Computed values

Compound, Method, Shortest I–Pt bond length between adsorbate and surface [Å], C–H bond length in the adsorbate [Å], C–I bond length in the adsorbate [Å]
CH3I adsorbed on Pt(111), rev-vdW-DF2, 2.63, 1.09, 2.17